First-principles data

Calculations on the (211) surface of HfFeCo (Imma) with r2SCAN yield a work function of 4.03 eV.
Calculations on the (101) facet of Na$_{14}$Tl (#136) with r2SCAN yield a work function of 2.67 eV.
With r2SCAN, we obtain for the (01$\bar{1}$4) facet of TiNbIr$_2$B$_5$ (#164) a work function of 4.67 eV.
Calculations on the (310) facet of Pd$_5$Ge$_2$ (#15) with r2SCAN yield a work function of 4.88 eV.
With PBEsol, we obtain for the (001) facet of LaNiRu (#74) (NM calculation) a work function of 3.19 eV.
Calculations on the (001) facet of Mn$_5$GeSi$_2$ (#63) with r2SCAN yield a work function of 4.10 eV.
With r2SCAN, we obtain for the (11$\bar{2}$2) facet of ThNi$_2$Ir$_3$ (#191) (NM calculation) a work function of 4.32 eV.
Calculations on the (10-12) surface of Hf2WC3 (P63/mmc) with r2SCAN yield a work function of 3.56 eV.
Calculations on the (031) facet of Ta$_3$Be$_2$Si (#70) with r2SCAN yield a work function of 4.67 eV.
With PBEsol, we obtain for the (30-32) surface of MgPtGe (P-62m) a work function of 4.07 eV.
With r2SCAN, we obtain for the (111) facet of NbWB (#69) a work function of 3.64 eV.
Calculations on the (10$\bar{1}$1) facet of YGa$_2$Al (#164) with r2SCAN yield a work function of 3.78 eV.
With r2SCAN, we obtain for the (01-15) surface of Y3HfN4 (R-3m) a work function of 2.30 eV.
Calculations on the (001) surface of V3Ni10Si (C2/m) with r2SCAN yield a work function of 4.94 eV.
Calculations on the (001) facet of Zr$_{18}$O$_4$N$_{17}$ (#12) with PBEsol yield a work function of 4.86 eV.
Calculations on the (023) facet of La$_2$AcS$_4$ (#63) with PBEsol yield a work function of 3.48 eV.
With PBEsol, we obtain for the (21$\bar{3}$0) facet of Mg$_2$Cu$_3$Be (#194) a work function of 3.98 eV.
With r2SCAN, we obtain for the (013) surface of TaNiP (Pnma) (no spin) a work function of 4.38 eV.
Calculations on the (10$\bar{1}$7) facet of Ba$_3$GeO (#148) with r2SCAN yield a work function of 2.08 eV.
Calculations on the (0001) facet of Tl$_2$Sc$_6$Sb$_3$Te$_6$ (#162) with PBEsol yield a work function of 3.86 eV.
Calculations on the (310) facet of Zr$_2$Ir (#140) with r2SCAN yield a work function of 3.58 eV.
With r2SCAN, we obtain for the (111) facet of HfRh (#63) a work function of 4.18 eV.
With r2SCAN, we obtain for the (001) facet of nickel monophosphide (#61) (NM calculation) a work function of 5.19 eV.
Calculations on the (100) surface of Li4BaZn (Pmma) with r2SCAN yield a work function of 2.23 eV.
With PBEsol, we obtain for the (112) facet of Ba$_2$Bi (#139) a work function of 2.56 eV.
With r2SCAN, we obtain for the (110) facet of Pd$_4$Hg$_5$Sb (#65) a work function of 4.59 eV.
Calculations on the (0001) facet of Ti$_7$N$_8$ (#166) with r2SCAN yield a work function of 7.30 eV.
Calculations on the (0001) surface of CaLaAlSiTe2 (R-3m) with r2SCAN+rVV10 yield a work function of 6.04 eV.
Calculations on the (20$\bar{2}$5) facet of Mg$_2$Ni$_3$Pt (#166) with r2SCAN yield a work function of 3.98 eV.
Calculations on the (20$\bar{2}$1) facet of ScFe$_3$Si$_2$ (#191) with r2SCAN yield a work function of 4.04 eV.
With r2SCAN, we obtain for the (0001) surface of MoIr2Pt6 (P-31m) a work function of 5.27 eV.
Calculations on the (10-17) surface of Hf2OsC (R-3m) with r2SCAN yield a work function of 3.72 eV.